Calculated properties

formula	space group	system	lab value	functional	result
ThZn4C4	I4/m	-	-	PET-OMat-S (machine-learned potential)	lowest optical phonon at the zone centre (negative if imaginary) 46.86 cm⁻¹
Al2 As2 P1 Sb1	Cm	-	-	PET-MAD-S 1.6 (machine-learned potential)	lowest optical phonon at the zone centre (negative if imaginary) 79.74 cm⁻¹
BaPbZr2O6	Amm2	-	-	r2SCAN meta-GGA	theoretical band gap 4.02 eV
bismuth ferrite	R3c	at the lattice parameters of BiNiO3	BiFeO3 (perovskite): saturation moment per atom 0.01 μB (in a saturating field, 5 K, weak ferromagnetism of canted antiferromagnet, epitaxial film, SQUID magnetometry)	DFT (PBE)	magnetic moment 0.67 μB/atom